According to PBEsol, NbRh$_{2}$Al in P4/mmm, No. 123 (at the lattice parameters of MoRh$_{2}$Al) has a phonon-limited basal-plane resistivity at room temperature of 9.849 μΩ-cm, a phonon contribution to the c-axis resistivity at room temperature of 8.031 μΩ-cm, an electron-phonon coupling parameter of 0.443 and an electron MFP at room temperature of 12.33 nm.
At the SG4 level, La$_{2}$Rh$_{4}$Zn$_{5}$In in Cmmm, No. 65 (remark: doubtful: it includes the strain energy of another functional's geometry) shows a formation energy of -0.48 eV atom⁻¹.
According to PBEsol, Pb3SeTe2 in C2/c has a calculated lowest direct band-gap energy E$_{dir}$ of 0.460 eV.
At the r2SCAN level, Fe2Pd4CuPt in Cmmm shows a lowest optical phonon frequency at Γ (imaginary shown as negative) of 41.28 cm-1.